crystal, space group, system, theory, remark, result
Ga1 Ni1, "P6/mmm, No. 191", -, r2SCAN meta-GGA, -, modulus of rigidity (G) 82 GPa; Young's modulus 207 GPa
LaMg10Ag2, Fmmm, -, r2SCAN meta-GGA, -, mean formation energy of a set of vacancies 1.08 eV
KGaTi2O6, C2/c, -, r²SCAN+rVV10, -, ΔHf -2.89 eV/atom
Mg1 O1, -, -, "the study of doping limits (r²SCAN, against HSE06's band edges)", -, p-type pinning energy relative to the VBM 0.13 eV; n-type dopability limit below the conduction-band minimum (CBM) 0.51 eV
CsC₆O₃NH₄, "P2₁/c, No. 14", -, r2SCAN meta-GGA, -, ΔHf -0.60 eV/atom
Li1 Ni2 Tb2, "P4/mbm, No. 127", -, r2SCAN meta-GGA, -, ΔHf -0.26 eV/atom
In1 O1 Yb3, "Pm3̄m, No. 221", (100) face, r2SCAN meta-GGA, "on the YbIn side of (100), next to In and Yb", "N₂ dissociation barrier relative to the adsorbed molecule at the r2SCAN level 0.49 eV; EFS(N₂ dissociation, adjacent fragments, r²SCAN) -3.01 eV"
SrLu2Hf4S12, P-31m, -, r²SCAN+rVV10, -, modulus of rigidity (G) 25 GPa; Young's modulus 62 GPa
Fe1 Ga3 O24 Pb4 Sr4 V4, "P4̄3m, No. 215", -, HSE06 hybrid DFT, -, atomic volume 11.5 Å³/atom
La2 O9 Ti3, "Cm, No. 8", (110) face, r2SCAN meta-GGA, -, E_surf 1.21 J/m2
As4 Ge1 Si1 Zn2, "I4̄, No. 82", -, r2SCAN meta-GGA, -, net spin moment 0.00 μB per atom
Co1 P1 W1, "Pnma, No. 62", -, r2SCAN meta-GGA, -, ΔHf -0.37 eV/atom
MgFe2Ir4Be, I41/amd, (111) surface, r2SCAN meta-GGA, -, E_surf 2.64 J/m2
Be1 Te4 Zn3, "P4̄3m, No. 215", -, HSEsol, -, ΔHf -0.55 eV/atom
Al2 Ga2 Mg1 Se6 Te2 Zn1, "Cmm2, No. 35", -, r²SCAN+rVV10, -, modulus of rigidity (G) 23 GPa; Young's modulus 59 GPa
Bi1 S1 Se1, "Cmc2₁, No. 36", (001) face, r²SCAN+rVV10, -, E_surf 0.27 J/m2